Computed values

phosphonitrilic chloride (PNCl2) in #33 by r2SCAN+rVV10, for one domain at 0 K → magnitude of the longitudinal piezoelectric coefficient d33 along c 5.7 pC/N